Relaxed structures from a DFT study of Fe on Ga's site near the interface of amorphous Al2O3 on amorphous InGaZnO4

They can include metastable forms and reference structures, such as a clean host or a free molecule. Learned potentials proposed many of the starting structures, and made any amorphous part.

A periodic cell (Al104FeGa39In40O316Zn40, net moment 5 μB), relaxed in HSE06:
540
Lattice="11 11 0 -11 11 0 0 0 25.6374" pbc="T T T"
O -3.423 9.453 0.22
O 7.579 9.473 0.215
O 0.26 9.907 0.225
O 0.26 20.906 0.228
Ga -2.692 3.748 0.297
Fe -2.757 14.714 0.399
In 2.584 3.954 0.479
In 2.58 14.955 0.481
O -5.3 7.188 0.64
O 5.684 7.223 0.617
Zn -4.096 11.219 0.624
Zn 6.904 11.233 0.644
Zn -7.455 11.549 0.659
Zn 3.538 11.556 0.662
In -1.594 9.067 1.049
Ga -5.307 16.345 1.033
In -1.595 20.076 1.048
O -2.017 5.322 1.074
In -0.045 6.131 1.142
In -7.422 7.519 1.058
In 3.571 7.527 1.051
O 1.39 7.709 1.102
O -2.012 16.289 1.117
Ga 5.684 16.306 1.07
O 1.389 18.712 1.114
O -5.021 14.218 1.168
O 5.838 14.227 1.174
In -0.044 17.136 1.167
O 3.846 5.397 1.268
O 3.831 16.398 1.28
O -1.915 2.68 1.609
Zn -0.007 2.883 1.612
O -7.656 9.81 1.572
O 3.339 9.816 1.573
O -7.907 13.221 1.627
O 3.05 13.217 1.634
Zn 0 13.877 1.628
O 0.399 0.954 1.722
O 0.395 11.946 1.726
O -1.91 13.645 1.675
Zn -9.534 9.647 1.816
Zn 1.462 9.646 1.814
O 0.929 4.468 2.175
O 0.911 15.471 2.196
O -5.172 11.281 2.313
O 5.814 11.288 2.318
O -1.335 7.521 2.516
O -2.18 10.541 2.498
O 8.817 10.558 2.488
O -1.338 18.534 2.522
Ga -5.147 13.097 2.564
Ga 5.821 13.107 2.567
O -4.618 16.585 2.835
O -4.62 5.564 2.858
Zn -2.556 5.792 2.93
Zn -2.556 16.812 2.969
O -6.704 7.699 3.066
O 4.294 7.706 3.059
Ga -0.619 11.279 3.09
Ga 10.382 11.288 3.085
In -6.716 9.876 3.45
Ga -8.127 13.022 3.424
Ga 2.852 13.02 3.434
Zn -2.139 2.853 3.518
O 0.424 9.71 3.489
In 4.277 9.879 3.452
O 0.424 20.722 3.49
Zn -2.116 13.834 3.587
O 1.081 6.708 3.695
O 1.071 17.712 3.706
O -3.816 13.034 3.836
O 7.174 13.045 3.814
Ga -0.241 7.963 3.945
O -6.369 13.664 3.861
O 4.609 13.66 3.88
Ga 1.371 4.866 3.957
Zn -5.982 15.671 3.963
Zn 5.002 15.669 3.985
Ga 1.356 15.868 3.976
Ga -0.242 18.977 3.95
In -3.605 10.89 4.139
In 7.389 10.905 4.13
O -8.077 11.346 4.113
O 2.91 11.343 4.12
O -1.697 4.547 4.26
Zn 2.895 7.112 4.261
In -4.984 7.323 4.288
In 6.013 7.33 4.28
O -1.688 15.547 4.281
Zn 2.89 18.113 4.263
O 1.666 3 4.357
O -4.966 9.378 4.399
O 6.033 9.385 4.395
O 1.651 14.001 4.372
O -0.871 1.454 4.484
O -0.858 12.431 4.503
O 3.231 5.175 4.552
O 3.217 16.177 4.567
O -3.107 6.899 5.014
Zn -9.371 10.184 5.03
Zn 1.621 10.171 5.032
O -3.104 17.899 4.994
O -8.02 8.826 5.125
O 2.983 8.823 5.126
O -2.246 10.066 5.522
O 8.753 10.073 5.505
Ga -5.281 13.397 5.501
Ga 5.702 13.398 5.511
O -4.815 15.202 5.518
O 6.174 15.199 5.53
Zn 0.143 2.954 5.669
O -0.369 8.102 5.737
Zn 0.146 13.949 5.692
O -0.376 19.108 5.742
O 0.871 4.907 5.873
O -4.429 11.861 5.943
O 6.57 11.869 5.937
O 0.864 15.91 5.894
In -2.753 5.004 5.955
In -2.757 16.01 5.965
O -5.944 6.835 6.123
O 5.065 6.839 6.121
In 2.802 4.031 6.361
In 2.796 15.037 6.381
In -1.217 11.528 6.508
In 9.779 11.539 6.491
In -2.34 8.222 6.576
O -6.851 13.321 6.575
O 4.139 13.321 6.59
In -2.347 19.231 6.566
Zn 0.288 6.535 6.715
O -10.172 10.735 6.72
O 0.836 10.732 6.729
Zn 0.279 17.542 6.723
In -7.129 8.296 6.933
In 3.876 8.296 6.934
O -1.258 2.6 7.035
O -1.262 13.592 7.043
Zn -8.247 11.942 7.115
Zn 2.746 11.937 7.122
O 1.503 2.535 7.183
O 1.501 13.537 7.201
O -6.846 10.392 7.298
O 4.158 10.392 7.299
Zn -5.362 5.398 7.388
O -1.599 6.301 7.367
Zn -5.366 16.4 7.389
O -1.613 17.311 7.37
O 1.739 7.692 7.612
O 1.732 18.698 7.613
In -4.622 10.815 7.677
In 6.376 10.82 7.672
O -3.562 4.434 7.787
O -3.937 8.81 7.812
O 7.061 8.813 7.805
O -3.569 15.432 7.791
Ga 0.829 9.305 7.926
Ga 0.825 20.313 7.921
O 3.992 4.494 7.995
O 3.995 15.495 8.009
O -2.556 11.418 8.164
O 8.444 11.423 8.15
In -2.906 13.557 8.516
In 8.095 13.558 8.511
Ga -6.579 13.722 8.556
Ga 4.419 13.718 8.565
O -0.858 9.056 8.652
O -4.912 12.891 8.656
O 6.089 12.891 8.658
O -0.86 20.064 8.655
In 0.253 3.019 8.81
In 0.248 14.019 8.825
Zn -2.431 5.51 9.014
O -6.798 8.327 9.027
O 4.206 8.325 9.027
Zn -2.443 16.513 9.019
O -7.657 12.172 9.114
O 3.344 12.165 9.119
Ga -7.109 10.221 9.19
Ga 3.895 10.219 9.191
O -5.082 6.111 9.28
O 5.92 6.112 9.282
O -9.018 9.772 9.351
O 1.985 9.767 9.354
O -0.024 1.093 9.545
O -1.552 3.79 9.635
Zn 2.259 7.59 9.58
In -4.701 8.137 9.646
In 6.302 8.14 9.645
O -0.024 12.09 9.553
O -1.557 14.794 9.639
Zn 2.255 18.595 9.58
O -5.296 10.383 9.786
O 5.71 10.38 9.784
O 1.666 3.902 10.018
In -1.626 10.929 10.001
In 9.377 10.927 9.987
O 1.666 14.903 10.025
Zn -9.323 11.515 10.146
Zn 1.679 11.51 10.149
O -2.667 7.055 10.226
Ga -1.009 7.907 10.152
O -2.67 18.061 10.228
Ga -1.011 18.91 10.153
Ga 4.707 5.298 10.38
O 0.49 6.926 10.401
O -6.483 14.442 10.371
O 4.513 14.438 10.378
Ga 4.7 16.296 10.372
O 0.487 17.926 10.399
Zn -4.859 12.239 10.556
Zn 6.147 12.234 10.559
O -2.906 12.505 10.596
O 8.098 12.5 10.591
O 3.225 6.432 10.771
O 3.22 17.431 10.769
Ga 2.868 3.029 11.189
Ga 2.866 14.028 11.198
O -1.253 9.372 11.316
O -1.254 20.376 11.315
In 1.191 5.327 11.612
In 1.188 16.328 11.614
In -1.804 2.844 11.74
O -8.819 12.424 11.721
O 2.18 12.421 11.724
In -1.808 13.846 11.747
O -7.618 9.365 11.863
O 3.383 9.366 11.866
O -5.557 5.935 12.032
O 5.446 5.937 12.038
Zn -3.456 6.269 11.973
Ga -6.776 7.521 11.988
Ga 4.226 7.523 11.992
O -5.107 8.487 11.955
O 5.894 8.488 11.959
Zn -3.455 17.275 11.98
O -5.742 12.216 12.241
O 5.261 12.216 12.242
O -0.057 3.699 12.264
O -0.057 14.695 12.269
O -2.885 4.515 12.4
Zn -6.007 10.331 12.42
Zn 4.992 10.332 12.426
O -2.888 15.519 12.402
O 2.845 4.268 12.514
O 2.84 15.268 12.522
O -0.865 1.094 12.801
O -0.868 12.087 12.797
Ga 0.957 1.274 13.075
Ga -1.207 8.935 13.116
Ga 0.953 12.269 13.075
Ga -1.207 19.939 13.114
O -2.704 7.754 13.216
O -2.703 18.757 13.218
Ga -8.712 9.114 13.349
Zn 4.353 4.902 13.447
O 0.543 8.278 13.438
Ga 2.287 9.113 13.351
Zn 4.355 15.903 13.443
O 0.543 19.281 13.436
O 3.27 7.357 13.527
O 3.27 18.357 13.524
O 0.6 5.614 13.657
Ga -5.062 13.036 13.698
Ga 5.938 13.037 13.701
O 0.592 16.617 13.653
Ga -4.315 8.433 13.767
Ga 6.686 8.436 13.771
O -3.211 13.183 13.783
O 7.788 13.183 13.787
O -9.458 10.754 13.933
O 1.54 10.751 13.934
O -5.126 14.838 14.028
O 5.875 14.84 14.027
Al 0.059 3.999 14.05
Al -3.243 4.056 14.065
O -4.756 10.182 14.079
O 6.244 10.184 14.083
Al 0.062 14.999 14.058
Al -3.245 15.057 14.066
O 1.022 2.549 14.346
O 1.018 13.541 14.346
O -1.512 9.935 14.605
O 9.486 9.937 14.603
Al 0.651 6.981 14.665
Al 0.65 17.983 14.662
O -1.551 3.819 14.847
In -1.694 12.066 14.795
In 9.306 12.067 14.797
O -1.555 14.817 14.847
O -3.526 5.575 15.044
O -3.527 16.578 15.045
O -7.889 9.228 15.124
O 3.112 9.229 15.126
O -5.253 7.603 15.225
O 5.748 7.605 15.229
Al -7.352 7.504 15.337
Al 3.649 7.506 15.34
O 4.134 5.699 15.361
O -5.682 12.449 15.38
O 5.318 12.449 15.383
O 4.133 16.697 15.358
O -0.797 7.234 15.617
O -0.798 18.236 15.615
Al -9.049 10.438 15.676
Al 1.95 10.437 15.677
Al -4.816 10.929 15.678
Al 6.185 10.93 15.681
Al -5.165 5.68 15.828
O 1.98 6.774 15.758
Al -5.164 16.686 15.832
O 1.979 17.772 15.755
O 3.081 3.409 15.856
O 3.08 14.406 15.856
Al 1.412 2.532 16.097
O 0.675 4.272 16.134
Al 2.458 5.053 16.107
Al -2.361 6.489 16.066
Al -1.166 8.97 16.062
Al 1.412 13.529 16.096
O 0.673 15.271 16.116
Al 2.457 16.05 16.102
Al -2.36 17.491 16.064
Al -1.168 19.972 16.06
O -3.177 11.316 16.222
O 7.824 11.315 16.227
O -8.756 12.004 16.323
O 2.244 12.002 16.326
O -2.808 8.246 16.373
O 8.193 8.247 16.373
O 0.466 9.662 16.388
Al -6.397 13.761 16.423
Al 4.6 13.758 16.428
O 0.464 20.664 16.385
O -0.467 1.877 16.457
O -0.468 12.877 16.46
Al -1.166 3.578 16.668
Al -1.169 14.58 16.666
O -5.468 9.748 16.798
O 5.534 9.749 16.803
O -5.245 15.099 16.784
O 5.754 15.095 16.784
Al -4.489 8.213 16.931
Al 6.514 8.216 16.937
O -2.068 5.141 17.203
O -2.918 13.807 17.242
O 8.083 13.806 17.245
O -2.067 16.144 17.201
O -7.038 7.663 17.298
O 3.965 7.665 17.303
O -4.339 6.385 17.362
O -4.338 17.389 17.366
Al -3.71 4.317 17.625
Al -3.708 15.32 17.624
O -8.276 10.162 17.697
O 2.725 10.161 17.702
Al -6.813 9.31 17.844
Al 4.19 9.312 17.85
Al -3.1 12.154 17.775
Al 7.9 12.152 17.78
O 2.529 5.219 17.876
O -6.704 12.931 17.935
O 4.294 12.93 17.941
O 2.522 16.216 17.871
O 1.537 2.58 18.076
Al 0.982 9.582 18.1
O 1.537 13.583 18.073
Al 0.98 20.582 18.096
Al -8.368 12.056 18.153
Al 2.631 12.055 18.157
Al 2.737 6.883 18.347
Al 2.732 17.88 18.34
O -0.681 3.513 18.505
O -0.681 14.515 18.503
Al 1.146 4.312 18.628
O 1.374 7.947 18.577
O -0.808 9.095 18.576
O -4.514 11.535 18.645
Al -0.114 12.795 18.646
Al 1.147 15.311 18.636
O 1.373 18.948 18.574
O -0.809 20.092 18.577
Al -0.112 1.794 18.652
O -4.274 8.488 18.712
O 6.735 8.492 18.718
O 6.487 11.536 18.653
O -10.134 11.206 18.84
O 0.866 11.213 18.835
O -1.675 11.814 18.752
O 9.327 11.814 18.756
O 0.112 5.751 18.894
O 0.113 16.75 18.9
Al -3.8 6.78 19.144
Al -3.796 17.782 19.148
Al -1.545 5.049 19.213
Al -1.543 16.047 19.221
O -3.537 4.74 19.333
O -2.064 6.832 19.329
Al -0.311 7.438 19.28
O -3.534 15.739 19.333
O -2.061 17.831 19.337
Al -0.309 18.437 19.286
Al -5.883 12.508 19.472
Al 5.113 12.501 19.48
O -6.457 9.347 19.628
O 4.551 9.349 19.631
Al -1.524 10.307 19.655
Al 9.482 10.306 19.658
Al -4.627 9.964 19.785
Al 6.379 9.967 19.794
O -7.666 11.886 19.888
O 3.341 11.873 19.893
O 3.462 17.742 19.948
O 3.467 6.746 19.958
O 1.87 4.256 20.344
O -5.052 6.385 20.349
O 5.95 6.386 20.35
O 1.87 15.253 20.347
O 0.448 1.918 20.455
O -3.014 10.167 20.497
O 7.993 10.174 20.505
O 0.446 12.925 20.451
O -5.017 13.8 20.453
O 5.98 13.804 20.454
Al -6.156 7.764 20.734
Al 4.853 7.766 20.743
Al -10.032 11.202 20.725
Al 0.96 11.21 20.72
O 2.038 9.761 20.837
Al -4.847 15.62 20.784
Al 6.151 15.624 20.786
O -1.232 4.709 20.944
O -8.943 9.759 20.854
Al -7.251 10.468 20.941
O -5.438 11.35 20.872
O 5.575 11.353 20.887
O 0.094 7.476 21.007
Al 3.737 10.445 20.951
O -1.231 15.704 20.952
O 0.103 18.474 21.011
Al 2.95 5.478 21.06
O -0.573 10.389 21.089
Al 2.948 16.479 21.058
O -0.564 21.378 21.091
O -4.804 8.779 21.446
Al 1.301 3.009 21.47
O 6.205 8.786 21.453
Al 1.294 14.011 21.477
O 4.371 4.567 21.641
O 4.373 15.573 21.638
Al 0.058 5.781 21.806
Al 1.647 8.18 21.761
Al -4.402 12.655 21.812
Al 6.599 12.668 21.806
Al 0.058 16.778 21.815
Al 1.658 19.172 21.772
O -7.387 8.25 22
O 3.61 8.303 21.984
O 1.829 6.299 22.148
Al -3.416 9.615 22.123
Al 7.592 9.624 22.131
O -2.744 13.34 22.241
O 8.259 13.352 22.242
O 1.828 17.288 22.154
O -3.819 4.854 22.302
O -3.819 15.86 22.296
Al -2.132 4.202 22.388
Al -2.139 15.199 22.396
O -10.009 11.466 22.538
O 0.993 11.471 22.531
O -8.315 13.454 22.499
O 2.685 13.461 22.499
O 0.448 3.989 22.632
O 0.45 14.99 22.646
O -7.143 10.935 22.749
O 3.856 10.946 22.752
Al -0.403 10.246 22.869
Al -6.859 14.356 22.912
Al 4.141 14.363 22.908
Al -0.398 21.239 22.873
O -1.951 9.075 22.982
O 9.054 9.077 22.989
O -4.027 11.094 22.985
O 7.005 11.119 23.003
O -1.214 5.938 23.084
O -5.392 13.392 23.118
O 5.602 13.382 23.122
O -1.213 16.94 23.092
O 0.753 8.861 23.266
Al -8.539 11.852 23.303
Al 2.458 11.861 23.3
O 0.756 19.853 23.275
O 5.026 6.506 23.54
O -5.966 6.457 23.602
Al -6.855 7.918 23.625
Al 4.143 7.968 23.611
Al -4.424 5.757 23.708
Al -5.657 10.836 23.717
Al 5.351 10.875 23.71
Al -4.447 16.78 23.683
Al -1.72 7.463 23.751
Al -1.723 18.461 23.758
Al -2.284 12.744 23.862
Al 8.688 12.717 23.855
O -1.688 3.54 24.192
O -3.417 7.157 24.183
O -5.64 9.133 24.241
O 5.369 9.168 24.227
O -1.008 11.531 24.173
O 9.984 11.529 24.177
O -1.7 14.54 24.188
O -3.424 18.168 24.181
Al 0.097 3.924 24.319
Al 0.075 14.934 24.332
O 2.83 8.077 24.75
O -6.941 14.457 24.682
O 4.061 14.481 24.674
O 2.828 19.049 24.758
Al 1.038 8.4 24.998
O -8.865 11.528 24.96
O 2.132 11.543 24.958
Al -5.269 13.652 25
Al 5.715 13.659 25.019
Al 1.038 19.39 25.007
O -4.311 4.606 25.097
O -4.39 15.639 25.063
O 0.999 5.123 25.214
O -0.735 7.66 25.218
Al -4.445 8.212 25.179
Al 6.554 8.241 25.165
O -5.814 11.815 25.206
O 5.19 11.826 25.215
O -3.497 12.91 25.155
O 7.5 12.963 25.173
O 0.986 16.124 25.232
O -0.741 18.655 25.23
O 0.569 2.563 25.326
O 0.548 13.567 25.339
Al 0.428 0.737 25.486
Al 0.425 11.739 25.489
